First-principles data

The Cl$_{\mathrm{C}}$–Mg$_{\mathrm{Si}}$ center in 4H-silicon carbide [P6$_{3}$mc, No. 186] (4H polytype, charge 0, spin 1/2, on the hexagonal site of C and the quasi-cubic site of Si, about C1 symmetry, nucleus: C with 4 Si at 1.83 to 1.90 Å, 1.83 Å from the atom with the most spin, the lower in isotropic coupling's size of 2 such) was studied in PBEsol on HSE06 geometries, where its isotropic HFCC for ¹³C equals 22.4 MHz, its b(¹³C) (where A∥ = a + 2b) equals 1.85 MHz and its Voronoi spin population of the atom equals 0.028 electrons.
The Be$_{\mathrm{C}}$–Mg$_{\mathrm{C}}$ center in diamond (carbon) (charge 0, spin 1, about C3v symmetry, nucleus: C with 4 C at 1.53 to 1.54 Å, 2.39 Å from the atom with the most spin, mean of 6 alike) was studied in r²SCAN on HSE06 geometries (remark: in a test radical the isotropic part was over 25% off the all-electron value), where its isotropic HFCC for ¹³C equals 12.9 MHz and its b(¹³C) (where A∥ = a + 2b) equals 2.45 MHz.